First-principles data

ScZr4In (Cmmm), (010) surface, 21.2 Å film
functional: PBEsol
near-Fermi-level density of states (DOS, window half-width ≈ 0.2 eV): 1.387 states/eV per atom

RbKZn$_2$P$_2$ (No. 164)
functional: PBEsol+D3
effective mass of electrons: 0.13 m_0

H$_3$CdSI$_3$ (No. 1), 2D form, 4 layers thick
functional: HSE06+D3
cleaving energy: 0.1 J/m2

Li2O (Fm-3m), Sn substituting for Li, 1 in 16
functional: r2SCAN
substitutional energy: 6.2 eV

Na$_2$TlNbO$_4$(100) (No. 121), 5.9 Å slab
functional: HSE06
calculated minimum vertical band gap: 3.981 eV

ZnPS3, sheet
functional: TASK
CBM depth below vacuum: 2.7 eV

Nb$_3$MoAl$_2$C$_2$ (No. 156)
functional: PBEsol
remark: without LO-TO splitting
highest optical phonon frequency at Γ: 657 cm^-1

Nb$_2$Ir$_2$In(100) (No. 127), 11.5 Å slab
functional: r2SCAN
near-Fermi-level density of states (DOS, window half-width ≈ 0.2 eV): 0.728 states/eV per atom

In$_2$Ga$_2$TeSe$_2$S (No. 6)
functional: HSE06+D3(BJ)
remark: doubtful: it includes the strain energy of another functional's geometry
formation energy from the elements: -0.6 eV per atom

La2YLu3O9 (P3m1), Ba substituting for Lu (site 2 of 3), 1 in 9
functional: PBEsol
net magnetic moment of the simulation cell (spin only): 1 μ_B
largest single-site spin moment (m$_{max}$): 0.159 μ_B

AuSn$_3$Sb (No. 14)
functional: r2SCAN
min. internuclear distance: 2.714 Å

CaMgP2Se6 (R3), sheet, 4 layers
functional: r2SCAN+D3(BJ)
cleaving energy: 0.3 J/m2

Zn3STe2 (Imm2), (010) surface, 12.4 Å film
functional: HISS
calculated minimum vertical band gap: 2.666 eV

RuSnPb (No. 46)
functional: SevenNet-l3i5 (machine-learned potential)
aggregate shear-wave velocity V$_S$: 1.388 km s⁻¹
Debye temperature derived from elastic moduli: 168.0 K

Ga$_3$AlAs$_2$Sb$_2$ (No. 35), neutral antisite Ga on the Al sublattice, supercell size: 32 atoms, reference: pure elements
functional: HSE06
remark: doubtful: it includes the strain energy of another functional's geometry
E$_f$: 0.2 eV

Pb$_5$CdSe$_3$Te$_3$ (No. 156), neutral Te vacancy (site 3 of 3), 36-site supercell
functional: HSE06
calculated largest E$_g$ near the Fermi energy: 0.672 eV
calculated gap between the highest occupied and lowest unoccupied levels: 0.672 eV